First-principles data

| crystal | symmetry | method | result |
|---|---|---|---|
| Li₂TaO₃ | Fddd | DFT (r2SCAN) | average Bader charge of Li 0.90 e; average Bader charge of Ta 2.43 e; average Bader charge of O -1.41 e |
| YbAuIn₂ | Cmcm | DFT (r2SCAN) | ρλ product along the least favorable axis 31.1 ×10⁻¹⁶ Ω m² |